Formula, Space group, System, Theory, Result
Mo2SbS2, "P21/m, no. 11", -, DFT (r2SCAN), states at Fermi level with spin-orbit coupling 0.36 per eV per atom
Cu2SiSe1.5S1.5, "Cc, no. 9", statistically disordered mixed crystal, DFT (r2SCAN), mixing energy 9.0 meV/atom; interaction parameter 0.072 eV per shared site; density 4.69 g/cm³; volume above Vegard's law -0.1 %